Calculated properties

Q: What does SCAN give for orthorhombic HfNiSi2Ti [Pmc21, #26] (remark: doubtful: it includes the strain energy of another functional's geometry)?
A: The formation energy referenced to the P4/mbm phases of Ti2NiSi2 and Hf2NiSi2 is 3.081 meV atom⁻¹.